According to r2SCAN+rVV10, the (031) surface of YScAl (Cmcm) has a surface energy σ of 1.50 J/m².

At the r2SCAN0 level, monoclinic Y8RuSi7O28 (Cm) shows an E_form of -3.39 eV/atom.

At the HSE06 level, tetragonal ordered Mg0.5Hg0.5Te (I-42d) shows a calculated minimum direct band gap of 1.63 eV.

According to r²SCAN, triclinic Pd13B2 (P-1) has a modulus of rigidity of 38 GPa and a modulus of elasticity of 105 GPa.